Task: estimate the r2SCAN+rVV10 result for I$_{2}$SnSr$_{3}$ (space group #70).
Answer: r2SCAN Boltzmann-transport lattice thermal conductivity κ$_{l}$ along the best-conducting direction at 300 K 0.58 W/m·K

Task: estimate the r2SCAN+rVV10 result for stannite Cu$_{2}$SiTe$_{4}$Zn (temperature: 300).
Answer: r2SCAN Boltzmann-transport lattice thermal conductivity κ$_{l}$ along the best-conducting direction at 300 K 10.06 W/m·K, r2SCAN-BTE orientationally averaged lattice thermal conductivity at 300 K in the isotopically pure limit 9.64 W/m·K, four-phonon scattering fraction for heat-carrying modes at 300 K from the Boltzmann transport equation with r2SCAN 16.5 %, r2SCAN BTE mean free path Λ$_{50}$ at 50% thermal conductivity accumulation at 300 K 153.6 nm, phononic thermal conductivity κ$_{ph}$ parallel to the crystallographic a axis at 300 K from the BTE at the r2SCAN level 10.06 W/m·K and BTE-calculated b-direction phonon thermal conductivity κ$_{ph}$ at 300 K in r2SCAN 10.06 W/m·K